compound; system; theory; Si–Ge distance to the leaving group [Å]; imag. freq. (abs. value) [1/cm]
second transition state for hydrolysis of the Si–Ge bond in the SiGe cluster model SiH₃-GeH₃ in water; "3 further explicit waters, in pure water, direct path with no adduct; at this point: 2 H transfers"; B3LYP-D4/C-PCM; 4.162; 1266